Calculated properties

Al3GaO4 (P1) ([001] axis strained by +2.4%, remaining dimensions unchanged) was studied in HSE12, where its computed lowest direct bandgap equals 3.864 eV.
Mn2FeGe (F-43m) was studied in PBEsol (remark: doubtful; without LO-TO splitting), where its top zone-centre optical mode equals 298 1/cm.